Calculated properties

RPBE predicts that P_Si at the coincidence-site-lattice interface between Si-terminated CoSi<sub>2</sub>(111) and bcc Ta(110) (1 solute per 1.22 nm², 5:8 surface unit cell match, twist angle 24.7°, Ta strain 0.5% and -1.5%) (remark: not checked against measurements; an idealized interface, with no sites tried inside the Ta) has an energy of the solute at its most stable segregation site minus that on a substitutional site in bulk CoSi<sub>2</sub> of -0.55 eV.
r2SCAN predicts that Cu in place of Si at the Σ3 (112)[1-10] symmetric tilt boundary of CaF2-structure CoSi<sub>2</sub> (Si substitutional site, 2.1 Å off the boundary plane, 1 solute/1.04 nm²) (remark: not checked against measurements) has a bulk-to-segregation-site energy difference for the solute, substitutional in bulk CoSi<sub>2</sub> as reference (negative = exothermic segregation) of -0.55 eV.